Calculated properties

With a mean-field microkinetic model on rev-vdW-DF2 (worse than guessing on published processes), we obtain for thermally driven atomic layer deposition of Ni₂Al₃ on Ni₂Al₃(101̄1) (Al termination) with a Ni(η5-C5H5)2 half-cycle followed by the Al(C₂H₅)₃ half-cycle (doses: 10 Pa for 2 s then 100 Pa for 10 s, with 5 s purges) (remark: this model missed its lab check; the model has no sink for the precursor's carbon, so any that stays limits growth; the cycles deposit an excess of the co-reactant's metal, with solid C favoured; the co-reactant alone keeps depositing its own metal; not yet steady) a net Al gain per ALD cycle at a substrate temperature of 300 °C of 1.0 atoms/nm² and a net Ni gain per ALD cycle at a substrate temperature of 300 °C of 0.00 atoms/nm².
Calculations on thermal ALD of CuAl2 on Al/Cu-terminated θ-CuAl2(101) from Cu(dmap)2, then Al(CH3CH(CH2)CH3)3 (doses: 10 Pa for 2 s then 100 Pa for 10 s, with 5 s purges, dmap: 1-dimethylamino-2-propoxide) with a mean-field microkinetic model on r2SCAN+rVV10//rev-vdW-DF2 (worse than guessing on published processes) (remark: this model missed its lab check; the precursor already loosens a ligand as it lands; the model has no sink for the precursor's carbon, so any that stays limits growth; saturation is unsure, as dense layers rebuild the surface; no growth of CuAl2, with solid C favoured; that may be false, as this functional puts deposition too far uphill; the co-reactant alone keeps depositing its own metal) yield a net Al gain per ALD cycle at a substrate temperature of 100 °C of 0.00 atoms/nm², a net Cu gain per ALD cycle at a substrate temperature of 100 °C of 0.00 atoms/nm², a net Al gain per ALD cycle at a substrate temperature of 200 °C of 0.00 atoms/nm², a net Cu gain per ALD cycle at a substrate temperature of 200 °C of 0.00 atoms/nm², a net Al gain per ALD cycle at a substrate temperature of 300 °C of 0.00 atoms/nm² and a net Cu gain per ALD cycle at a substrate temperature of 300 °C of 0.00 atoms/nm².
Calculations on thermal ALD of NiAl on Al/Ni-terminated NiAl(110) from Ni(dmap)2, then AlCl3, then H2 (doses: 10 Pa for 2 s then 100 Pa for 10 s then 100 Pa for 10 s, with 5 s purges, dmap: 1-dimethylamino-2-propoxide) with a mean-field microkinetic model on optB88-vdW//rev-vdW-DF2 (worse than guessing on published processes) (remark: this model missed its lab check; growth from the precursor alone may be false; the model has no sink for the precursor's carbon, so any that stays limits growth; saturation is unsure, as dense layers rebuild the surface; self-limited growth, off the film's composition, with solid Al2O3 favoured) yield a net Al gain per ALD cycle at a substrate temperature of 100 °C of 0.00 atoms/nm² and a net Ni gain per ALD cycle at a substrate temperature of 100 °C of 0.43 atoms/nm².